Calculated properties

Formula, Case, Theory, Remark, Adsorption energy difference from the bare surface (positive if weaker) [eV]
adsorbed SiH3SiH2 on Me-amd-precovered (3.1 nm⁻²) Ru(0001), "1.59 nm² cell, Me-amd: N,N'-dimethylacetamidinate", rev-vdW-DF2, this method missed its lab check on clean surfaces; an adsorbate has partly split; an adsorbed state may be short-lived; the clean surface's cell may differ in width, 1.46
SiHCl3 adsorbed on the mixed cobalt/silicon-terminated (100) face of CoSi already covered with 3.4 CH2CHCH2 species per square nanometer, slab cell with a surface area of 1.17 nm², r2SCAN+rVV10//rev-vdW-DF2, "the same calculation in rev-vdW-DF2 missed its lab check on clean surfaces; the layer rearranges into a higher form than its reference, and a lower one may exist; a pose with a barely broken bond is lower; an adsorbed state may be short-lived; it may split as it lands; the slab's lower magnetic state isn't used", 0.13
HCO adsorbed on Ir(111) precovered with 1.9 hfac per nm², "1.61 nm² cell, hfac: hexafluoroacetylacetonate", RPBE//rev-vdW-DF2, the same calculation in rev-vdW-DF2 missed its lab check on clean surfaces; the clean surface's cell may differ in width, 0.22
CH3C(O)CC(CH3)O adsorbed on Mo(110) precovered with 11.4 O per nm², 1.75 nm² cell, RPBE//rev-vdW-DF2, the same calculation in rev-vdW-DF2 missed its lab check on clean surfaces; the layer has a lower arrangement that the search missed; the clean surface's cell may differ in width, 1.57
atomic H adsorbed on Al/Ni-terminated NiAl(110) precovered with 3.0 (EtCp) per nm², slab cell with a surface area of 1.64 nm², rev-vdW-DF2, this method missed its lab check on clean surfaces; the clean surface's cell may differ in width, -0.03
CH2 adsorbed on the (111) face of rhodium with an existing adlayer of 1.9 acac/nm², "1.57 nm² cell, acac: acetylacetonate", r2SCAN+rVV10//rev-vdW-DF2, the same calculation in rev-vdW-DF2 missed its lab check on clean surfaces; the slab's lower magnetic state isn't used; the clean surface's cell may differ in width, 0.13
Al(C2H5)3 adsorbed on Al-terminated RuAl(100) precovered with 5.6 Cl per nm², slab cell with a surface area of 1.07 nm², rev-vdW-DF2, this method missed its lab check on clean surfaces; the search may have missed a lower arrangement of the layer; it binds differently on the clean surface, -0.07
SiHI2 adsorbed on the CH3O-precovered Si-terminated TaSi2(10-12) surface (7.9 CH3O/nm²), slab cell with a surface area of 1.53 nm², RPBE//rev-vdW-DF2, the same calculation in rev-vdW-DF2 missed its lab check on clean surfaces; the surface itself rearranges; the layer rearranges into a lower form than its reference; an adsorbed state may be short-lived; the search may have missed a lower arrangement of the layer; may include a further rebuilding of the surface, 2.02